SevenNet-0 (machine-learned potential) run on InTi in Imma (remark: doubtful: the cell and its end members may not have kept one structure) finished: enthalpy of mixing ΔH_mix with respect to pure P63/mmc titanium and P63/mmc indium = -99.44 meV/atom